[WC] NaLiClI (Cc) (remark: doubtful: it includes the strain energy of another functional's geometry): enthalpy of mixing ΔH_mix from the I-42d end members Li2ClI and Na2ClI = -4.140 meV per atom